With PBEsol (partly with r2SCAN force constants) + T-matrix and Boltzmann transport, we obtain for a Cd atom occupying an In lattice site in InP (q = -1, defect density 1×10²⁰ cm⁻³, without phonon-carrier scattering) (remark: the same calculation in r2SCAN missed its lab check on dopants that give free carriers; the defect's scattering is probably a little low) a mean phonon-defect scattering rate from the force-constant change alone (0.5 THz) of 0.0077 ns⁻¹, a mean phonon-defect scattering rate from the force-constant change alone (1 THz) of 0.24 ns⁻¹, a mean phonon-defect scattering rate from the force-constant change alone (1.5 THz) of 7.1 ns⁻¹, a mean phonon-defect scattering rate from the force-constant change alone (2 THz) of 18 ns⁻¹ and a mean phonon-defect scattering rate from the force-constant change alone (3 THz) of 1.1 ns⁻¹.

Calculations on H in an interstitial position in AlN (q = -1, defect density 1×10²⁰ cm⁻³, without phonon-carrier scattering) with r2SCAN + T-matrix and Boltzmann transport (remark: this method missed its lab check on dopants that give free carriers; the defect's scattering is probably a little low) yield a mean phonon-defect scattering rate from the force-constant change alone (2 THz) of 0.15 ns⁻¹, a mean phonon-defect scattering rate from the force-constant change alone (3 THz) of 0.73 ns⁻¹, a mean phonon-defect scattering rate from the force-constant change alone (4 THz) of 2.1 ns⁻¹, a mean phonon-defect scattering rate from the force-constant change alone (6 THz) of 8.9 ns⁻¹, a mean phonon-defect scattering rate from the force-constant change alone (8 THz) of 42 ns⁻¹ and a mean phonon-defect scattering rate from the force-constant change alone (12 THz) of 35 ns⁻¹.

With r2SCAN + T-matrix and Boltzmann transport, we obtain for In on Si's site in 3C-SiC (F-43m) (charge -1, no free-carrier scattering, 1e20 defects/cm³) (remark: this method missed its lab check on dopants that give free carriers; the defect's scattering is probably a little low) a mean phonon-defect scattering rate from the force-constant change alone (2 THz) of 0.027 ns⁻¹, a mean phonon-defect scattering rate from the force-constant change alone (3 THz) of 0.15 ns⁻¹, a mean phonon-defect scattering rate from the force-constant change alone (4 THz) of 0.68 ns⁻¹, a mean phonon-defect scattering rate from the force-constant change alone (6 THz) of 11 ns⁻¹, a mean phonon-defect scattering rate from the force-constant change alone (8 THz) of 89 ns⁻¹ and a mean phonon-defect scattering rate from the force-constant change alone (12 THz) of 38 ns⁻¹.

Calculations on Al on Si's site in diamond cubic Si (Fd-3m) (charge -1, no free-carrier scattering, 1e20 defects/cm³) with HSE06 (partly with r2SCAN force constants) + T-matrix and Boltzmann transport (remark: the same calculation in r2SCAN missed its lab check on dopants that give free carriers) yield a mean phonon-defect scattering rate from the force-constant change alone (1 THz) of 0.019 ns⁻¹, a mean phonon-defect scattering rate from the force-constant change alone (1.5 THz) of 0.10 ns⁻¹, a mean phonon-defect scattering rate from the force-constant change alone (2 THz) of 0.35 ns⁻¹, a mean phonon-defect scattering rate from the force-constant change alone (3 THz) of 3.8 ns⁻¹, a mean phonon-defect scattering rate from the force-constant change alone (4 THz) of 50 ns⁻¹ and a mean phonon-defect scattering rate from the force-constant change alone (6 THz) of 37 ns⁻¹.